compound, case, method, remark, ⁷¹Ga quadrupolar coupling constant C_Q [MHz]
amorphous InGaZnO4, "Ga atom (bonded to 5 O; 3.63 Å from the defect) at interstitial H (charge -1; as a hydroxyl; nearest metals Ga at 2.4 Å, In at 2.6 Å, Ga at 2.7 Å, Zn at 2.8 Å and In at 3.3 Å)", LAK on r²SCAN geometries, "such values missed their lab check; a learned potential made the glass; it may ionize in a larger cell; metals trap two of the electrons, and in HSE06 such forms are almost never as stable as charge +1", 18.1